Computed values

When Ni4ZnO5 [Immm] (-1.5% biaxial strain in the (001) plane) is calculated with GGA-PBEsol, the a-axis lattice constant is 2.889 angstrom, the b-axis length is 4.125 angstrom, the cell parameter along the c axis is 14.89 angstrom, the volumetric mass density is 7.117 g/cm^3, the average nearest-neighbor distance is 2.052 angstrom and the minimum first-shell distance around Ni is 2.047 angstrom.

We ran DFT-LDA on Zn₂SnGeO₆ [R3] and found that its V/N is 10.4 Å³ per atom.

When Ga2Ge2Se2S3 [P3m1] is calculated with DFT-LDA, the density of states at the Fermi level is 0.166 states/eV per atom.

When delafossite copper aluminum oxide [R3̄m] is calculated with GGA-PBEsol, the volumetric mass density is 5.135 g/cm^3, the average nearest-neighbor distance is 1.865 angstrom, the a-axis lattice constant is 2.850 angstrom, the cell parameter along the c axis is 16.90 angstrom and the average Al-site bond length (6 nearest neighbors) is 1.908 angstrom. In the lab, it shows a density of 5.104 g/cm³ (rhombohedral, X-ray) and a = 2.858, c = 16.958 Å (delafossite).